Relaxed structures from a DFT study of these cases:
- H in place of one Co atom 0.1 Å below the Co/Si-terminated CoSi(100) surface; H sits at the side of the vacancy
- H in place of one Co atom 0.9 Å below the Co/Si-terminated CoSi(100) surface; H sits at the side of the vacancy
- H in place of one Co atom 3.0 Å below the Co/Si-terminated CoSi(100) surface; H sits at the side of the vacancy
- H in place of one Co atom 4.3 Å below the Co/Si-terminated CoSi(100) surface; H sits at the side of the vacancy

They can include metastable forms, forms that only their symmetry keeps from distorting, and reference structures, such as a clean host or a free molecule. Many lattices were held, and may come from another functional. Learned potentials proposed many of the starting structures, and made any amorphous part.

A slab (39 Co, 1 H and 40 Si atoms), relaxed in rev-vdW-DF2 with the first 24 atoms held:
80
Lattice="8.833 0 0 0 8.833 0 0 0 23.3" pbc="T T F"
Co 3.776 1.568 5.5
Co 8.193 1.568 5.5
Co 3.776 5.985 5.5
Co 8.193 5.985 5.5
Si 2.903 3.722 5.555
Si 7.319 3.722 5.555
Si 2.903 8.139 5.555
Si 7.319 8.139 5.555
Si 1.514 1.514 6.374
Si 5.93 1.514 6.374
Co 0.64 3.776 6.428
Co 5.056 3.776 6.428
Si 1.514 5.93 6.374
Si 5.93 5.93 6.374
Co 0.64 8.193 6.428
Co 5.056 8.193 6.428
Co 2.848 2.848 7.708
Co 7.265 2.848 7.708
Co 2.848 7.265 7.708
Co 7.265 7.265 7.708
Si 3.722 0.695 7.763
Si 8.139 0.695 7.763
Si 3.722 5.111 7.763
Si 8.139 5.111 7.763
Co 1.576 0.634 8.632
Co 5.991 0.632 8.63
Si 0.688 2.893 8.565
Si 5.105 2.892 8.566
Co 1.576 5.044 8.634
Co 5.993 5.049 8.632
Si 0.689 7.308 8.565
Si 5.102 7.309 8.565
Co 3.775 1.554 9.923
Co 8.197 1.556 9.919
Co 3.773 5.971 9.921
Co 8.199 5.967 9.923
Si 2.907 3.709 9.973
Si 7.325 3.711 9.974
Si 2.9 8.126 9.975
Si 7.318 8.125 9.965
Si 1.512 1.507 10.786
Si 5.93 1.507 10.781
Co 0.651 3.765 10.846
Co 5.06 3.759 10.824
Si 1.513 5.912 10.794
Si 5.927 5.919 10.781
Co 0.64 8.173 10.821
Co 5.053 8.182 10.832
Co 2.855 2.845 12.126
Co 7.267 2.832 12.115
Co 2.819 7.24 12.125
Co 7.247 7.255 12.104
Si 3.724 0.672 12.203
Si 8.14 0.668 12.19
Si 3.721 5.096 12.186
Si 8.147 5.079 12.203
Co 1.576 0.621 12.983
Co 5.987 0.661 13.014
Si 0.708 2.89 13.026
Si 5.13 2.897 13
Co 5.992 5.072 13.001
Si 0.677 7.294 12.977
Si 5.105 7.32 12.993
Co 1.567 5.009 13.134
Co 3.696 1.581 14.337
Co 8.201 1.604 14.307
Co 3.759 5.998 14.297
Co 8.136 5.974 14.291
Si 2.987 3.761 14.433
Si 7.396 3.764 14.5
Si 7.274 8.147 14.524
Si 2.85 8.111 14.595
Co 5.151 3.788 15.111
Co 0.606 8.165 15.068
Co 5.078 8.221 15.099
Si 1.494 1.423 15.165
Si 5.913 1.593 15.163
Si 5.908 6.018 15.155
Si 1.435 6.021 15.273
H 1.652 5.377 16.621

A slab (39 Co, 1 H and 40 Si atoms), relaxed in rev-vdW-DF2 with the first 24 atoms held:
80
Lattice="8.833 0 0 0 8.833 0 0 0 23.3" pbc="T T F"
Co 3.776 1.568 5.5
Co 8.193 1.568 5.5
Co 3.776 5.985 5.5
Co 8.193 5.985 5.5
Si 2.903 3.722 5.555
Si 7.319 3.722 5.555
Si 2.903 8.139 5.555
Si 7.319 8.139 5.555
Si 1.514 1.514 6.374
Si 5.93 1.514 6.374
Co 0.64 3.776 6.428
Co 5.056 3.776 6.428
Si 1.514 5.93 6.374
Si 5.93 5.93 6.374
Co 0.64 8.193 6.428
Co 5.056 8.193 6.428
Co 2.848 2.848 7.708
Co 7.265 2.848 7.708
Co 2.848 7.265 7.708
Co 7.265 7.265 7.708
Si 3.722 0.695 7.763
Si 8.139 0.695 7.763
Si 3.722 5.111 7.763
Si 8.139 5.111 7.763
Co 1.575 0.633 8.632
Co 5.992 0.63 8.632
Si 0.686 2.893 8.564
Si 5.106 2.893 8.564
Co 1.574 5.048 8.63
Co 5.994 5.049 8.634
Si 0.686 7.307 8.564
Si 5.105 7.309 8.566
Co 3.777 1.556 9.92
Co 8.19 1.556 9.92
Co 3.778 5.974 9.921
Co 8.194 5.969 9.928
Si 2.907 3.713 9.966
Si 7.323 3.712 9.976
Si 2.902 8.127 9.973
Si 7.314 8.121 9.973
Si 1.508 1.509 10.779
Si 5.931 1.507 10.785
Co 0.647 3.764 10.832
Co 5.062 3.761 10.824
Si 1.513 5.916 10.784
Si 5.931 5.92 10.79
Co 0.637 8.171 10.821
Co 5.055 8.178 10.84
Co 2.854 2.849 12.111
Co 7.265 2.842 12.126
Co 2.829 7.243 12.12
Co 7.263 7.244 12.129
Si 3.726 0.676 12.191
Si 8.133 0.667 12.186
Si 3.733 5.101 12.183
Si 8.149 5.08 12.216
Co 1.57 0.634 12.971
Co 5.99 0.655 13.017
Si 0.711 2.896 13.012
Si 5.114 2.893 12.99
Co 5.986 5.071 13.027
Si 0.668 7.301 12.976
Si 5.111 7.309 13.005
Co 1.576 5.028 13.068
Co 3.703 1.597 14.322
Co 8.197 1.603 14.293
Co 3.714 5.995 14.322
Si 2.94 3.754 14.431
Co 8.17 5.93 14.364
Si 7.303 3.696 14.495
Si 2.888 8.203 14.534
Si 7.28 8.146 14.554
Co 5.112 3.769 15.116
Si 1.539 6.173 15.13
Co 0.629 8.212 15.068
Co 5.082 8.208 15.109
Si 1.487 1.481 15.158
Si 5.897 1.576 15.189
Si 5.869 6.008 15.192
H 8.369 4.736 15.391

A slab (39 Co, 1 H and 40 Si atoms), relaxed in rev-vdW-DF2 with the first 24 atoms held:
80
Lattice="8.833 0 0 0 8.833 0 0 0 23.3" pbc="T T F"
Co 3.776 1.568 5.5
Co 8.193 1.568 5.5
Co 3.776 5.985 5.5
Co 8.193 5.985 5.5
Si 2.903 3.722 5.555
Si 7.319 3.722 5.555
Si 2.903 8.139 5.555
Si 7.319 8.139 5.555
Si 1.514 1.514 6.374
Si 5.93 1.514 6.374
Co 0.64 3.776 6.428
Co 5.056 3.776 6.428
Si 1.514 5.93 6.374
Si 5.93 5.93 6.374
Co 0.64 8.193 6.428
Co 5.056 8.193 6.428
Co 2.848 2.848 7.708
Co 7.265 2.848 7.708
Co 2.848 7.265 7.708
Co 7.265 7.265 7.708
Si 3.722 0.695 7.763
Si 8.139 0.695 7.763
Si 3.722 5.111 7.763
Si 8.139 5.111 7.763
Co 1.576 0.631 8.634
Co 5.992 0.63 8.629
Si 0.69 2.891 8.568
Si 5.104 2.895 8.564
Co 1.576 5.048 8.631
Co 5.992 5.048 8.631
Si 0.691 7.308 8.564
Si 5.102 7.309 8.565
Co 3.778 1.558 9.915
Co 8.199 1.552 9.921
Co 3.776 5.974 9.922
Co 8.198 5.968 9.921
Si 2.9 3.706 9.972
Si 7.318 3.707 9.975
Si 2.909 8.139 9.986
Si 7.319 8.123 9.967
Si 1.522 1.494 10.804
Si 5.926 1.508 10.774
Co 0.646 3.751 10.836
Co 5.051 3.757 10.838
Si 1.518 5.918 10.785
Si 5.929 5.916 10.783
Co 0.647 8.174 10.83
Co 5.054 8.186 10.826
Co 2.863 2.827 12.134
Co 7.24 2.83 12.117
Co 2.843 7.26 12.128
Co 7.256 7.25 12.11
Si 8.14 0.663 12.171
Si 3.731 5.092 12.188
Si 8.14 5.075 12.188
Si 3.753 0.71 12.275
Co 5.975 0.652 12.998
Si 5.043 2.835 13.037
Si 0.72 2.857 13
Co 1.574 5.056 12.997
Co 5.995 5.053 13.007
Si 0.678 7.296 12.981
Si 5.111 7.318 12.984
Co 1.614 0.626 13.068
Co 8.094 1.551 14.261
Co 3.755 5.981 14.299
Co 8.154 5.964 14.312
Si 2.936 3.716 14.455
Si 7.328 3.722 14.511
Si 7.272 8.132 14.511
Si 2.836 8.083 14.579
Si 5.832 1.602 15.109
Co 0.723 3.715 15.108
Co 5.091 3.789 15.085
Si 5.911 6.004 15.149
Co 0.635 8.165 15.1
Co 5.052 8.218 15.098
Si 1.278 1.511 15.236
Si 1.487 5.968 15.168
H 3.787 0.12 15.712

A slab (39 Co, 1 H and 40 Si atoms), relaxed in rev-vdW-DF2 with the first 24 atoms held:
80
Lattice="8.833 0 0 0 8.833 0 0 0 23.3" pbc="T T F"
Co 3.776 1.568 5.5
Co 8.193 1.568 5.5
Co 3.776 5.985 5.5
Co 8.193 5.985 5.5
Si 2.903 3.722 5.555
Si 7.319 3.722 5.555
Si 2.903 8.139 5.555
Si 7.319 8.139 5.555
Si 1.514 1.514 6.374
Si 5.93 1.514 6.374
Co 0.64 3.776 6.428
Co 5.056 3.776 6.428
Si 1.514 5.93 6.374
Si 5.93 5.93 6.374
Co 0.64 8.193 6.428
Co 5.056 8.193 6.428
Co 2.848 2.848 7.708
Co 7.265 2.848 7.708
Co 2.848 7.265 7.708
Co 7.265 7.265 7.708
Si 3.722 0.695 7.763
Si 8.139 0.695 7.763
Si 3.722 5.111 7.763
Si 8.139 5.111 7.763
Co 1.576 0.63 8.632
Co 5.991 0.63 8.63
Si 0.69 2.891 8.567
Si 5.104 2.894 8.564
Co 1.577 5.049 8.631
Co 5.992 5.048 8.631
Si 0.691 7.309 8.564
Si 5.103 7.309 8.567
Co 8.198 1.55 9.919
Co 3.776 1.556 9.915
Co 3.777 5.976 9.923
Co 8.198 5.971 9.918
Si 2.899 3.707 9.972
Si 7.319 3.706 9.971
Si 2.909 8.139 9.988
Si 7.32 8.124 9.972
Si 1.517 1.494 10.8
Si 5.924 1.505 10.777
Co 0.645 3.752 10.829
Co 5.051 3.757 10.835
Si 1.519 5.922 10.786
Si 5.931 5.915 10.785
Co 0.646 8.174 10.833
Co 5.058 8.182 10.833
Co 2.858 2.824 12.129
Co 7.244 2.826 12.105
Co 7.263 7.247 12.118
Co 2.851 7.264 12.133
Si 8.138 0.666 12.185
Si 3.738 5.094 12.189
Si 8.144 5.074 12.183
Si 3.748 0.711 12.267
Co 5.974 0.65 13.005
Si 5.043 2.835 13.032
Si 0.704 2.857 12.995
Co 1.585 5.05 12.987
Co 5.996 5.04 13.007
Si 0.701 7.305 12.995
Si 5.122 7.31 12.997
Co 1.593 0.643 13.058
Co 8.062 1.559 14.299
Co 3.764 5.979 14.308
Co 8.18 5.959 14.298
Si 2.931 3.725 14.456
Si 7.325 3.74 14.512
Si 7.313 8.112 14.513
Si 2.906 8.156 14.578
Si 5.778 1.584 15.115
Co 0.716 3.724 15.098
Co 5.084 3.789 15.101
Si 1.511 5.973 15.144
Co 0.675 8.177 15.12
Co 5.1 8.183 15.113
Si 1.294 1.535 15.221
Si 5.921 5.975 15.191
H 5.159 2.78 16.301

A slab (39 Co, 1 H and 40 Si atoms), relaxed in rev-vdW-DF2 with the first 24 atoms held:
80
Lattice="8.833 0 0 0 8.833 0 0 0 23.3" pbc="T T F"
Co 3.776 1.568 5.5
Co 8.193 1.568 5.5
Co 3.776 5.985 5.5
Co 8.193 5.985 5.5
Si 2.903 3.722 5.555
Si 7.319 3.722 5.555
Si 2.903 8.139 5.555
Si 7.319 8.139 5.555
Si 1.514 1.514 6.374
Si 5.93 1.514 6.374
Co 0.64 3.776 6.428
Co 5.056 3.776 6.428
Si 1.514 5.93 6.374
Si 5.93 5.93 6.374
Co 0.64 8.193 6.428
Co 5.056 8.193 6.428
Co 2.848 2.848 7.708
Co 7.265 2.848 7.708
Co 2.848 7.265 7.708
Co 7.265 7.265 7.708
Si 3.722 0.695 7.763
Si 8.139 0.695 7.763
Si 3.722 5.111 7.763
Si 8.139 5.111 7.763
Co 1.572 0.629 8.638
Co 5.997 0.626 8.632
Si 0.685 2.894 8.56
Si 5.107 2.898 8.566
Co 1.569 5.056 8.635
Co 5.999 5.055 8.645
Si 0.681 7.316 8.57
Si 5.11 7.306 8.559
Co 3.789 1.552 9.917
Co 8.19 1.556 9.918
Co 3.794 5.982 9.916
Co 8.177 5.987 9.938
Si 2.912 3.717 9.962
Si 7.31 3.699 9.966
Si 2.912 8.132 9.957
Si 7.286 8.089 10.032
Si 1.515 1.509 10.774
Si 5.937 1.496 10.791
Co 0.641 3.757 10.807
Co 5.063 3.775 10.829
Si 1.497 5.938 10.778
Si 5.99 5.985 10.844
Co 5.086 8.166 10.841
Co 0.6 8.184 10.863
Co 7.246 2.847 12.128
Co 2.838 2.852 12.108
Si 8.103 5.097 12.125
Co 2.864 7.267 12.085
Si 3.741 0.687 12.182
Si 8.136 0.689 12.197
Si 3.718 5.097 12.168
Co 6.015 0.638 13.013
Co 1.583 0.673 12.994
Si 0.684 2.914 12.976
Si 5.102 2.903 12.993
Co 1.56 5.088 12.983
Co 5.991 5.079 12.995
Si 0.784 7.338 12.998
Si 5.144 7.295 12.957
H 7.526 7.11 13.266
Co 8.135 6.074 14.203
Co 3.722 1.584 14.293
Co 8.132 1.59 14.311
Co 3.713 5.995 14.276
Si 2.882 3.755 14.51
Si 7.291 3.769 14.536
Si 2.895 8.163 14.516
Si 7.292 8.257 14.768
Co 0.657 3.823 15.074
Co 5.081 3.796 15.105
Co 0.691 8.232 15.097
Co 5.089 8.187 15.085
Si 1.472 1.617 15.151
Si 5.861 1.596 15.179
Si 1.47 6.019 15.163
Si 5.859 6.004 15.17

A slab (39 Co, 1 H and 40 Si atoms), relaxed in rev-vdW-DF2 with the first 24 atoms held:
80
Lattice="8.833 0 0 0 8.833 0 0 0 23.3" pbc="T T F"
Co 3.776 1.568 5.5
Co 8.193 1.568 5.5
Co 3.776 5.985 5.5
Co 8.193 5.985 5.5
Si 2.903 3.722 5.555
Si 7.319 3.722 5.555
Si 2.903 8.139 5.555
Si 7.319 8.139 5.555
Si 1.514 1.514 6.374
Si 5.93 1.514 6.374
Co 0.64 3.776 6.428
Co 5.056 3.776 6.428
Si 1.514 5.93 6.374
Si 5.93 5.93 6.374
Co 0.64 8.193 6.428
Co 5.056 8.193 6.428
Co 2.848 2.848 7.708
Co 7.265 2.848 7.708
Co 2.848 7.265 7.708
Co 7.265 7.265 7.708
Si 3.722 0.695 7.763
Si 8.139 0.695 7.763
Si 3.722 5.111 7.763
Si 8.139 5.111 7.763
Co 1.571 0.628 8.638
Co 5.997 0.628 8.631
Si 0.686 2.892 8.559
Si 5.108 2.899 8.567
Co 1.568 5.055 8.635
Co 5.999 5.053 8.643
Si 0.679 7.315 8.57
Si 5.107 7.307 8.557
Co 3.792 1.555 9.918
Co 8.188 1.555 9.919
Co 3.788 5.983 9.915
Co 8.179 5.984 9.944
Si 2.916 3.718 9.964
Si 7.313 3.7 9.968
Si 2.906 8.132 9.959
Si 7.284 8.089 10.029
Si 1.516 1.508 10.775
Si 5.939 1.5 10.791
Co 0.651 3.748 10.801
Co 5.07 3.789 10.842
Si 1.501 5.934 10.779
Si 5.985 5.991 10.822
Co 5.081 8.17 10.836
Co 0.592 8.182 10.865
Co 2.845 2.856 12.111
Co 7.249 2.854 12.135
Si 8.141 5.081 12.129
Co 2.839 7.273 12.092
Si 3.737 0.695 12.176
Si 8.132 0.682 12.199
Si 3.719 5.109 12.171
Co 6.016 0.639 13.009
Co 1.584 0.669 12.992
Si 0.693 2.908 12.981
Si 5.112 2.913 12.998
Co 1.563 5.082 12.991
Co 6.018 5.136 12.995
Si 0.729 7.332 12.997
Si 5.095 7.329 12.957
H 7.016 6.486 13.241
Co 3.735 1.581 14.289
Co 8.136 1.592 14.308
Co 3.724 5.998 14.283
Co 8.155 6.035 14.254
Si 2.894 3.75 14.507
Si 7.308 3.768 14.547
Si 2.893 8.167 14.518
Si 7.303 8.231 14.695
Co 0.682 3.804 15.087
Co 5.093 3.802 15.101
Co 0.681 8.231 15.084
Co 5.097 8.191 15.086
Si 1.479 1.602 15.155
Si 5.876 1.593 15.18
Si 1.482 6.019 15.165
Si 5.84 6.004 15.243

A slab (39 Co, 1 H and 40 Si atoms), relaxed in rev-vdW-DF2 with the first 24 atoms held:
80
Lattice="8.833 0 0 0 8.833 0 0 0 23.3" pbc="T T F"
Co 3.776 1.568 5.5
Co 8.193 1.568 5.5
Co 3.776 5.985 5.5
Co 8.193 5.985 5.5
Si 2.903 3.722 5.555
Si 7.319 3.722 5.555
Si 2.903 8.139 5.555
Si 7.319 8.139 5.555
Si 1.514 1.514 6.374
Si 5.93 1.514 6.374
Co 0.64 3.776 6.428
Co 5.056 3.776 6.428
Si 1.514 5.93 6.374
Si 5.93 5.93 6.374
Co 0.64 8.193 6.428
Co 5.056 8.193 6.428
Co 2.848 2.848 7.708
Co 7.265 2.848 7.708
Co 2.848 7.265 7.708
Co 7.265 7.265 7.708
Si 3.722 0.695 7.763
Si 8.139 0.695 7.763
Si 3.722 5.111 7.763
Si 8.139 5.111 7.763
Co 1.573 0.629 8.644
Si 0.684 2.89 8.566
Si 5.098 2.886 8.553
Co 5.983 5.041 8.624
Co 1.583 5.053 8.638
Si 0.703 7.306 8.573
Si 5.105 7.317 8.557
Co 5.987 0.602 8.674
Co 3.781 1.529 9.927
Co 8.183 1.55 9.931
Co 3.812 6.022 9.921
Co 8.189 5.96 9.929
Si 7.376 8.121 9.92
Si 2.89 3.709 9.968
Si 7.309 3.705 9.971
Si 2.96 8.161 10.014
Si 1.507 1.507 10.787
Si 5.881 1.529 10.78
Co 0.637 3.759 10.828
Co 5.031 3.761 10.815
Si 1.519 5.926 10.786
Si 5.92 5.883 10.775
Co 0.641 8.171 10.848
H 6.115 8.412 11.659
Si 3.751 0.625 12.127
Co 2.836 2.836 12.113
Co 7.242 2.839 12.124
Co 2.87 7.271 12.114
Co 7.179 7.266 12.07
Si 8.178 0.7 12.202
Si 3.721 5.105 12.19
Si 8.134 5.085 12.188
Co 1.59 0.647 13.012
Co 5.967 0.61 12.953
Si 0.696 2.901 13
Si 5.096 2.905 12.99
Co 1.57 5.078 13.009
Co 5.973 5.081 13.007
Si 0.699 7.317 13.007
Si 5.03 7.31 13.033
Co 3.733 1.562 14.275
Co 8.131 1.569 14.306
Co 3.695 5.968 14.341
Co 8.129 6.002 14.283
Si 2.888 3.723 14.52
Si 7.302 3.742 14.521
Si 2.879 8.162 14.573
Si 7.295 8.165 14.553
Co 0.67 3.794 15.1
Co 5.093 3.786 15.101
Co 0.666 8.213 15.109
Co 5.088 8.211 15.123
Si 1.47 1.587 15.168
Si 5.882 1.587 15.17
Si 1.446 6.011 15.178
Si 5.875 6.007 15.174

A slab (39 Co, 1 H and 40 Si atoms), relaxed in rev-vdW-DF2 with the first 24 atoms held:
80
Lattice="8.833 0 0 0 8.833 0 0 0 23.3" pbc="T T F"
Co 3.776 1.568 5.5
Co 8.193 1.568 5.5
Co 3.776 5.985 5.5
Co 8.193 5.985 5.5
Si 2.903 3.722 5.555
Si 7.319 3.722 5.555
Si 2.903 8.139 5.555
Si 7.319 8.139 5.555
Si 1.514 1.514 6.374
Si 5.93 1.514 6.374
Co 0.64 3.776 6.428
Co 5.056 3.776 6.428
Si 1.514 5.93 6.374
Si 5.93 5.93 6.374
Co 0.64 8.193 6.428
Co 5.056 8.193 6.428
Co 2.848 2.848 7.708
Co 7.265 2.848 7.708
Co 2.848 7.265 7.708
Co 7.265 7.265 7.708
Si 3.722 0.695 7.763
Si 8.139 0.695 7.763
Si 3.722 5.111 7.763
Si 8.139 5.111 7.763
Si 5.108 7.313 8.529
Co 1.555 0.648 8.623
Si 0.683 2.895 8.566
Si 5.104 2.877 8.563
Co 5.981 5.043 8.631
Co 1.598 5.05 8.648
Si 0.69 7.311 8.569
Co 5.988 0.591 8.677
Co 3.789 1.514 9.933
Co 8.186 1.545 9.926
Co 3.832 6.043 9.933
Co 8.204 5.953 9.922
Si 2.897 3.693 9.973
Si 7.311 3.685 9.97
Si 7.327 8.114 9.98
Si 2.892 8.188 9.968
Si 5.889 1.444 10.819
Si 1.495 1.501 10.792
Co 0.642 3.752 10.828
Co 5.038 3.753 10.824
Si 1.515 5.916 10.792
Si 5.986 5.856 10.785
Co 0.649 8.16 10.839
H 4.245 7.076 11.106
Si 3.784 0.631 12.14
Co 2.841 2.814 12.117
Co 7.247 2.83 12.119
Co 2.909 7.264 12.084
Co 7.218 7.251 12.093
Si 8.131 0.657 12.188
Si 3.723 5.034 12.232
Si 8.149 5.078 12.199
Co 1.603 0.625 13.003
Co 5.979 0.63 12.999
Si 0.698 2.884 12.996
Si 5.113 2.89 13.004
Co 1.578 5.071 13.008
Co 5.985 5.071 13.011
Si 0.703 7.305 13.002
Si 5.122 7.353 13.046
Co 3.736 1.561 14.295
Co 8.146 1.562 14.3
Co 3.737 5.99 14.312
Co 8.144 5.987 14.301
Si 2.895 3.728 14.54
Si 7.31 3.735 14.532
Si 7.32 8.156 14.543
Si 2.911 8.159 14.559
Co 0.682 3.785 15.097
Co 5.097 3.791 15.106
Co 0.692 8.2 15.105
Si 1.481 1.58 15.158
Si 5.892 1.596 15.183
Si 1.474 6.001 15.172
Si 5.896 6.002 15.186
Co 5.116 8.216 15.156
